Computed values

Compound	Symmetry	System	Method	Remark	Result
orthorhombic BaCaZr₂O₆	Amm2	-	GGA-PBE	-	mean atomic volume 15 Å^3/atom
HfSiC2	P63mc	-	MACE-MPA-0+D3(BJ) (machine-learned potential)	-	mean atomic volume 13 Å^3/atom
Ga₂SeS	-	2D slab, bilayer, 180° twist, S on top of Ga	PBE+D3(BJ)	-	binding energy per unit area between the two layers 0.284 J/m^2
orthorhombic Ti₂TaNbSi₂Ge₂	Pmm2	(1,1) superlattice	RPBE	-	average DOS within approximately ±0.4 eV of the Fermi level 0.537 states/eV per atom
rhombohedral NaLiTaNbO₆	R3	(1,1) superlattice	MACE-MPA-0+D3(BJ) (machine-learned potential)	-	bulk modulus K 116 GPa
MnS₂	-	2D slab, 2L, θ = 180°, S atop S	r²SCAN	-	net magnetization 1.0 Bohr magnetons per atom
orthorhombic Ti₂NbVSi₃Pd	Pmmm	(2,2) superlattice	optB86b-vdW	doubtful: it includes the strain energy of another functional's geometry	ΔE_f -0.5 eV atom⁻¹
orthorhombic PtNiSi₂	Pmn2₁	-	WC	-	calculated energy band gap 0.0 eV
tetragonal Mn₆AgZnN₂	P4/mmm	-	GGA-PBEsol	-	net magnetization 1.1 Bohr magnetons per atom
SnS₂	-	2D slab, bilayer, parallel stacking, S over S	HSE06@PBE	-	electron affinity χ 5.0 eV
hexagonal HCdOBr	P6₃mc	-	SevenNet-l3i5 (machine-learned potential)	-	ΔE_f -1.0 eV atom⁻¹
InSe	-	2D slab, bilayer, parallel stacking, Se over Se	HSE06@PBE	-	calculated E_g^dir 1.880 eV